Calculated properties

1. GeBi$_{2}$Te$_{4}$, 2D sheet, under an in-plane biaxial strain of -1%: PBE total energy per atom referenced to zero strain 1.665 meV atom⁻¹, average in-plane stress (tensile positive) -1.057 N/m
2. SnGeSi (Cm, monoclinic), under biaxial strain of -1.6% in the (001) plane: MACE-MPA-0 (machine-learned potential) total energy per atom referenced to zero strain 3.802 meV atom⁻¹, avg. in-plane stress (+ = tension) -1.488 GPa
3. Pd$_{2}$Ni$_{2}$GeSi$_{3}$ (Pm, monoclinic), under biaxial strain of +1.5% in the (001) plane: MACE-MPA-0 (machine-learned potential) total energy per atom referenced to zero strain 3.548 meV atom⁻¹, avg. in-plane stress (+ = tension) 2.661 GPa
4. BaPb$_{2}$As$_{2}$O$_{8}$ (P1, triclinic), under biaxial strain of -1% in the (010) plane: SevenNet-l3i5 (machine-learned potential) total energy per atom referenced to zero strain 0.890 meV atom⁻¹, avg. in-plane stress (+ = tension) -0.884 GPa
5. ordered NaBr$_{0.25}$Cl$_{0.75}$ (Pm$\bar{3}$m, cubic), +4.5% biaxial strain parallel to (001), zero out-of-plane strain: r2SCAN+D3(BJ) total energy per atom referenced to zero strain 21.74 meV atom⁻¹, avg. in-plane stress (+ = tension) 2.683 GPa
6. β-trimagnesium diarsenide, +2% biaxial strain parallel to (10$\bar{1}$0), zero out-of-plane strain: PET-MAD-S 1.6+D3(BJ) (machine-learned potential) total energy per atom referenced to zero strain 6.858 meV atom⁻¹, avg. in-plane stress (+ = tension) 2.540 GPa
7. ordered In$_{0.5}$Ga$_{0.5}$As (Aem2, orthorhombic), -1% strain applied along the [001] axis: revPBE total energy per atom referenced to zero strain 0.410 meV atom⁻¹, σ (uniaxial, tension positive) -0.466 GPa
8. CuPt-ordered Ga$_{0.5}$Al$_{0.5}$As, -1.5% strain applied along the [0001] axis: GFN1-xTB (tight binding) total energy per atom referenced to zero strain 1.504 meV atom⁻¹, σ (uniaxial, tension positive) -1.416 GPa
9. TaGa$_{3}$ (I4/mmm, tetragonal), under biaxial strain of +2% in the (001) plane: PET-OMAD-S (machine-learned potential) total energy per atom referenced to zero strain 10.66 meV atom⁻¹, avg. in-plane stress (+ = tension) 5.251 GPa
10. Si$_{2}$GeO$_{6}$ (C2, monoclinic), under biaxial strain of +3% in the (001) plane: PBE total energy per atom referenced to zero strain 5.318 meV atom⁻¹, avg. in-plane stress (+ = tension) 2.102 GPa
11. MgZnO2 (Cm), +1.5% shear strain between [100] and [010]: rigid-ion Morse (force field) total energy per atom referenced to zero strain 0.335 meV atom⁻¹, τ$_{shear}$ 0.605 GPa
12. NbVO$_{5}$ (Pnma, orthorhombic), under biaxial strain of +2.4% in the (001) plane: MACE-MPA-0+D3(BJ) (machine-learned potential) total energy per atom referenced to zero strain 8.713 meV atom⁻¹, avg. in-plane stress (+ = tension) 3.344 GPa
13. SnSSe, 2D sheet, under an in-plane biaxial strain of +1%: PBEsol total energy per atom referenced to zero strain 2.009 meV atom⁻¹, average in-plane stress (tensile positive) 0.821 N/m
14. Li$_{5}$AgCl$_{6}$ (C2/m, monoclinic), under biaxial strain of +2% in the (010) plane: PET-OMAD-S+D3(BJ) (machine-learned potential) total energy per atom referenced to zero strain 3.145 meV atom⁻¹, avg. in-plane stress (+ = tension) 1.521 GPa
15. α-quartz silicon(IV) oxide, under biaxial strain of +2% in the (0001) plane: PBE total energy per atom referenced to zero strain 2.020 meV atom⁻¹, avg. in-plane stress (+ = tension) 1.523 GPa
16. Ba$_{8}$Sb$_{4}$OH$_{2}$ (I4/mmm, tetragonal), under biaxial strain of -2.4% in the (001) plane: PET-OMat-S (machine-learned potential) total energy per atom referenced to zero strain 9.496 meV atom⁻¹, avg. in-plane stress (+ = tension) -1.923 GPa
17. Tl6SiGeF14 (Cmmm), +2.4% biaxial strain in the (100) plane, other dimensions held: r2SCAN total energy per atom referenced to zero strain 3.404 meV atom⁻¹, avg. in-plane stress (+ = tension) 1.866 GPa
18. alpha-Zr (P63/mmc), +1% uniaxial strain along [11-20]: EAM (force field) total energy per atom referenced to zero strain 0.689 meV atom⁻¹, σ (uniaxial, tension positive) 0.953 GPa
19. sodium sulfhydrate (P2$_{1}$/m, monoclinic), +3.6% shear deformation between [001] and [010]: PET-MAD-S 1.6+D3(BJ) (machine-learned potential) total energy per atom referenced to zero strain 0.651 meV atom⁻¹, τ$_{shear}$ 0.330 GPa
20. Ga2BP3 (Imm2), -1.5% biaxial strain in the (001) plane: MACE-MPA-0 (machine-learned potential) total energy per atom referenced to zero strain 2.975 meV atom⁻¹, avg. in-plane stress (+ = tension) -1.825 GPa
21. ordered Sn$_{0.25}$Ge$_{0.75}$Br$_{2}$ (P$\bar{6}$m2, hexagonal), under biaxial strain of -3% in the (0001) plane: rev-vdW-DF2 total energy per atom referenced to zero strain 9.759 meV atom⁻¹, avg. in-plane stress (+ = tension) -1.612 GPa
22. Ba$_{2}$BiTaO$_{6}$ (Pmm2, orthorhombic), under biaxial strain of +3% in the (100) plane: PBE total energy per atom referenced to zero strain 9.350 meV atom⁻¹, avg. in-plane stress (+ = tension) 2.756 GPa
23. delta′-dititanium nitride (I4$_{1}$/amd, tetragonal), under biaxial strain of +0.75% in the (001) plane: GFN1-xTB (tight binding) total energy per atom referenced to zero strain 0.961 meV atom⁻¹, avg. in-plane stress (+ = tension) 1.504 GPa
24. copper indium phosphorus selenide (P$\bar{3}$1c, trigonal), under biaxial strain of +1.5% in the (0001) plane: PBE+D3(BJ) total energy per atom referenced to zero strain 3.571 meV atom⁻¹, avg. in-plane stress (+ = tension) 1.669 GPa
25. Y2GeSiO7 (Pm), -1% biaxial strain in the (001) plane: PBE total energy per atom referenced to zero strain 1.775 meV atom⁻¹, avg. in-plane stress (+ = tension) -2.014 GPa
26. TiWTe8 (P422), +2.4% biaxial strain in the (001) plane, other dimensions held: PBEsol (remark: doubtful) total energy per atom referenced to zero strain 10.05 meV atom⁻¹
27. baddeleyite-type hafnium(IV) oxide, under biaxial strain of -0.75% in the (001) plane: MACE-MPA-0 (machine-learned potential) total energy per atom referenced to zero strain 1.614 meV atom⁻¹, avg. in-plane stress (+ = tension) -2.943 GPa
28. HfTiNbN$_{3}$ (I4mm, tetragonal), +3% biaxial strain parallel to (110), zero out-of-plane strain: PBEsol (remark: doubtful) total energy per atom referenced to zero strain 37.59 meV atom⁻¹
29. beta-trisilicon tetranitride, under biaxial strain of -0.75% in the (0001) plane: PBE total energy per atom referenced to zero strain 2.048 meV atom⁻¹, avg. in-plane stress (+ = tension) -4.105 GPa
30. InGaAlP$_{3}$ (P3m1, trigonal), under biaxial strain of +2% in the (0001) plane: PET-OMAD-S+D3(BJ) (machine-learned potential) total energy per atom referenced to zero strain 8.368 meV atom⁻¹, avg. in-plane stress (+ = tension) 3.073 GPa
31. rock-salt terbium monoarsenide, +0.5% strain applied along the [110] axis: MACE-MPA-0 (machine-learned potential) total energy per atom referenced to zero strain 0.213 meV atom⁻¹, σ (uniaxial, tension positive) 0.546 GPa
32. LaCrGe$_{3}$ (P6$_{3}$/mmc, hexagonal), under biaxial strain of +1.5% in the (10$\bar{1}$0) plane: PET-OMat-S (machine-learned potential) total energy per atom referenced to zero strain 4.295 meV atom⁻¹, avg. in-plane stress (+ = tension) 2.300 GPa